HSE06 predicts that the (010) surface of Cs2Al2P2S [C2/m] (5.9 Å film) has a ⟨dNN⟩ of 2.586 angstrom, a vertical distance between the film's topmost and bottommost nuclei of 5.016 angstrom and a shortest interatomic distance of 2.229 angstrom.
r2SCAN+SOC gives Zn substituting for Al in Y3Ni6Al2 [Im-3m] (1 in 8) an electronic DOS in a window of about ±0.4 eV centered on the Fermi energy of 0.589 states/eV per atom.
r2SCAN predicts that Sc4CBiPb [Cmcm] has a V/N of 21.7 Å^3/atom.
PBEsol predicts that the BaFeO6I (11-20) surface [P312] (thickness t = 5.2 Å) (remark: not the ground state) has a maximum site-projected spin moment of 0.638 μ_B.
r2SCAN gives the Sc6Ag5Sn (001) surface [Immm] (thickness t = 14.4 Å) a γ_surf of 1.27 J/m².
evGW0@r2SCAN predicts that substitutional Si on the Sn site (Si_Sn) in strontium stannate [R-3c] (substitution level 1/8) has a computed maximum gap around the Fermi energy of 3.848 eV and a computed E_LUMO − E_HOMO of 3.848 eV. Measurements on undoped SrSnO3 (Pnma) find a band gap of 4.16 eV.
PBEsol predicts that Si substituting for C (next to 2 Nb, 3 Ta and 1 Ti) in Ta3Nb2TiC6 [P-1] (1 in 12) has an electronic DOS in a window of about ±0.4 eV centered on the Fermi energy of 0.337 states/eV per atom.
HSE06 gives substitutional Si on the C site (Si_C) (site 5 of 6) in HfTaNbC3 [P3m1] (substitution level 1/24) an electronic DOS in a window of about ±0.4 eV centered on the Fermi energy of 0.251 states/eV per atom.
PBEsol predicts that HfIn2 [Cmmm] has a min. optical phonon freq. at Γ (imag. as negative) of 89.58 1/cm.
HSE06 predicts that substitutional Li on the Ti site (Li_Ti) (15-fold site) in pentatitanium trisilicide [P6_3/mcm] (substitution level 1/20) has an electronic DOS in a window of about ±0.4 eV centered on the Fermi energy of 0.407 states/eV per atom.
PBEsol+SOC gives substitutional Pb on the Al site (Pb_Al) in zinc-blende aluminum arsenide [F-43m] (substitution level 1/27) a computed maximum gap around the Fermi energy of 0.573 eV and a computed E_LUMO − E_HOMO of 0.000 eV. Experimentally, undoped AlAs (F-43m) has a band gap of 2.17 eV (298 K).
PBEsol gives Ta2W5MoN8 [P1] an electronic DOS in a window of about ±0.4 eV centered on the Fermi energy of 0.442 states/eV per atom.